Calculated properties

Compound; Space group; System; Method; Remark; Result
rock-salt ZrC; Fm-3m, #225; +3% biaxial strain parallel to (110); MS-PBEl; -; "density of electronic states g(E) within roughly 0.2 eV on either side of the Fermi level 0.144 states/eV per atom; strain energy 34.12 meV atom⁻¹; average in-plane stress (tensile positive) 13.41 GPa"
Ba2CuAuO4; C2/m, #12; -; PBEsol; -; "hole conductivity effective mass (directional harmonic mean) 1.365 m_e; Hill shear modulus 25.48 GPa; isotropic Young's modulus in the Voigt–Reuss–Hill (VRH) scheme 69.17 GPa; Hill-averaged Poisson ratio 0.357; v_L (polycrystal) 3.941 km s⁻¹"
BiSCl; P3m1, #156; -; HSE06+D3(BJ); without LO-TO splitting; highest Γ-point phonon frequency 279 cm-1
Hg3NI3; Pm, #6; -; PBEsol; -; minimum optical phonon frequency ω_min at the Γ point (imaginary modes negative) 15.99 cm-1
Li4CuNCl2; Immm, #71; -; PBEsol; -; calculated band gap 1.10 eV
WRuNi2; I4/mmm; -; WC; doubtful; average v_F 2.476 10⁵ m/s
AlP; P42/mnm, #136; +3% biaxial strain parallel to (100); LDA; -; minimum optical phonon frequency ω_min at the Γ point (imaginary modes negative) 54.86 cm-1
wurtzite GaN; P63mc, #186; [1-100] axis strained uniaxially by +2.4%; PBEsol+D3; -; "strain energy 5.617 meV atom⁻¹; uniaxial stress (tension positive) 6.710 GPa"